HSE06 hybrid DFT predicts that Be on Al's site next to a vacancy of Al in wurtzite AlN (P63mc) (charge -1, spin 3/2, about Cs symmetry, nucleus: N with 3 Al at 1.85 to 1.86 Å, 3.47 Å from the atom with the most spin, mean of 2 alike) (remark: a state with opposed spins is lower; the ground state is unsure) has a principal component of A(¹⁴N) with the smallest absolute value of 1.80 MHz, an intermediate-magnitude principal value of the ¹⁴N hyperfine tensor of 1.88 MHz, a principal ¹⁴N hyperfine coupling constant of largest magnitude of 27.3 MHz and a core spin-polarisation contribution to the ¹⁴N Fermi contact term of -8.55 MHz. HSE06 hybrid DFT predicts that a complex of an Al-on-B substitution and antisite B on the N sublattice in h-BN (P63/mmc) (at the measured lattice, charge +1, spin 1/2, about Cs symmetry, nucleus: N with 3 B at 1.45 to 1.47 Å, 2.41 Å from the atom with the most spin, mean of 2 alike) has a principal component of A(¹⁴N) with the smallest absolute value of 0.18 MHz, an intermediate-magnitude principal value of the ¹⁴N hyperfine tensor of 0.34 MHz, a principal ¹⁴N hyperfine coupling constant of largest magnitude of 5.61 MHz and a core spin-polarisation contribution to the ¹⁴N Fermi contact term of -1.52 MHz. HSE06 hybrid DFT gives a complex of a Cd-on-Ga substitution and an In-on-Ga substitution in wurtzite GaN (charge 0, spin 1/2, about Cs symmetry, nucleus: N with 3 Ga at 1.94 to 1.95 Å and 1 Cd at 2.25 Å, with the most spin) a principal component of A(¹⁴N) with the smallest absolute value of -5.73 MHz, an intermediate-magnitude principal value of the ¹⁴N hyperfine tensor of -5.74 MHz, a principal ¹⁴N hyperfine coupling constant of largest magnitude of 72.4 MHz and a core spin-polarisation contribution to the ¹⁴N Fermi contact term of -26.7 MHz. HSE06 hybrid DFT predicts that N on C's site next to S on C's site in C (Fd-3m) (charge 0, spin 1/2, about Cs symmetry, nucleus: N with 3 C at 1.44 to 1.45 Å, part of the defect, 2.13 Å from the atom with the most spin) (remark: this charge is never the stable one) has a principal component of A(¹⁴N) with the smallest absolute value of 0.12 MHz, an intermediate-magnitude principal value of the ¹⁴N hyperfine tensor of -0.45 MHz, a principal ¹⁴N hyperfine coupling constant of largest magnitude of 1.66 MHz and a core spin-polarisation contribution to the ¹⁴N Fermi contact term of -0.60 MHz. HSE06 hybrid DFT gives a complex of a Ca-on-Ga substitution and a N-on-O substitution in β-Ga2O3 (charge +3, spin 1/2, on the O site with 3 Ga at a mean 1.91 Å and the Ga site with 6 O at a mean 2.00 Å, about C1 symmetry, nucleus: N with 2 O at 1.33 to 1.36 Å and 1 Ga at 2.24 Å, part of the defect and with the most spin) a principal component of A(¹⁴N) with the smallest absolute value of 3.75 MHz, an intermediate-magnitude principal value of the ¹⁴N hyperfine tensor of 4.78 MHz, a principal ¹⁴N hyperfine coupling constant of largest magnitude of 120 MHz and a core spin-polarisation contribution to the ¹⁴N Fermi contact term of -38.3 MHz.